{"compound": "Ga4BAs4Sb", "space_group": "R3m", "method": "DFT-PBEsol", "bulk modulus [GPa]": 70}